DFT results

Task: estimate the r²SCAN result for layered perovskite Ag2La2Ti3O10.
Answer: formation energy per atom -2.93 eV atom⁻¹

Q: What does r²SCAN give for SrPd2AuAl2 [Cmmm, No. 65]?
A: The formation energy per atom is -0.78 eV atom⁻¹.

Task: estimate the LDA result for ytterbium orthovanadate [F-43m, No. 216].
Answer: formation energy per atom -2.74 eV atom⁻¹

Q: What does r²SCAN give for WPt [Pmma, No. 51]?
A: The formation energy per atom is -0.24 eV atom⁻¹.

Task: estimate the r2SCAN+rVV10 result for Cs2AgWCl6 [Fm-3m, No. 225].
Answer: formation energy per atom -1.53 eV atom⁻¹

Q: What does r2SCAN+rVV10 give for SrRu2O6 [P-31m, No. 162]?
A: The formation energy per atom is -1.69 eV atom⁻¹.

Q: What does r²SCAN give for Gd3RhIr2Sn3 [P-62m, No. 189]?
A: The formation energy per atom is -0.89 eV atom⁻¹.

Q: What does r²SCAN give for KNi2P [P6_3/mmc, No. 194]?
A: The formation energy per atom is -0.35 eV atom⁻¹.

Task: estimate the HSEsol result for Cs2AgSb [Cmcm, No. 63].
Answer: formation energy per atom -0.45 eV atom⁻¹

Q: What does r²SCAN give for barium hexafluorozirconate [Cmme, No. 67]?
A: The formation energy per atom is -4.18 eV atom⁻¹.

Task: estimate the r2SCAN+rVV10 result for chalcopyrite copper gallium sulfide [I-42d, No. 122].
Answer: formation energy per atom -0.71 eV atom⁻¹

Task: estimate the r²SCAN result for Cs2HfS3 [Cmcm, No. 63].
Answer: formation energy per atom -1.77 eV atom⁻¹

Q: What does r2SCAN+D4 give for Si3(NH3)H3NBr6 [P1, No. 1]?
A: The formation energy per atom is -0.61 eV atom⁻¹.

Q: What does r²SCAN give for ZrPtGa [Pnma]?
A: The formation energy per atom is -1.04 eV atom⁻¹.

Task: estimate the r2SCAN+U result for Li2CrCl4 [Cmmm, No. 65].
Answer: formation energy per atom -1.74 eV atom⁻¹

Task: estimate the PBE result for CaPtTe [F-43m].
Answer: formation energy per atom -0.97 eV atom⁻¹